compound & symmetry & method & electron-phonon resistivity at 300 K [μΩ·cm] & measured \\
\hline
BaRh5As3 & Cmcm & r²SCAN & 106.9 & - \\
Nb$_4$AlC$_3$ & P6$_3$/mmc & r²SCAN & 42.4 & resistivity 44.4 μΩ cm (ceramic, 298 K, spark plasma sintered, under 6 wt% Nb2AlC and Al3Nb impurities) \\
SrCu3As2 & C2/m & r²SCAN & 46.1 & - \\
Sc$_6$Se$_2$S & P2$_1$/c & r²SCAN & 151.3 & - \\
MoSi2-type Ti$_2$Zn & - & GGA-PBEsol & 46.3 & - \\
α′-Ag$_3$In & Pm$\bar{3}$m & r²SCAN & 5.7 & - \\
Sc$_2$MgO & P6$_3$/mmc & r²SCAN & 27.0 & - \\
rock salt NdSe & Fm$\bar{3}$m & GGA-PBEsol & 24.7 & resistivity 60 μΩ cm (NaCl type) \\
Ti$_4$CN$_3$ & R$\bar{3}$m & r²SCAN & 18.3 & - \\
Hf$_4$GaC$_2$ & Cmcm & GGA-PBEsol & 31.7 & - \\
LiHo$_4$Al$_3$ & I4/mmm & GGA-PBEsol & 58.0 & - \\
TaNb$_2$B$_4$ & Immm & r²SCAN & 9.9 & - \\
YCu$_9$Ga$_2$ & I4$_1$/amd & r²SCAN & 29.1 & - \\
Ba$_2$Ag$_3$In$_2$ & Cmcm & r²SCAN & 53.0 & - \\
Pr$_2$PdAs$_2$ & P6$_3$/mmc & r²SCAN & 97.0 & - \\
anti-Th3P4-type Nd$_4$Sb$_3$ & - & r²SCAN & 140.6 & - \\
BaCu$_2$Al$_3$ & Cmcm & r²SCAN & 21.1 & - \\
HfZr$_3$N$_4$ & P$\bar{3}$m1 & GGA-PBEsol & 23.2 & - \\
Ho$_4$Rh$_7$Ge$_6$ & Im$\bar{3}$m & r²SCAN & 51.4 & - \\
Sc4Ni2In5 & P2/m & r²SCAN & 31.8 & - \\
AlZr$_4$N$_3$ & P6$_3$/mmc & r²SCAN & 63.5 & - \\
Zr6PtSb2 & P-62m & GGA-PBEsol & 44.0 & - \\
HoPt$_4$ & Cmmm & r²SCAN & 24.9 & - \\
Pt$_4$B$_3$ & C2/c & r²SCAN & 30.6 & - \\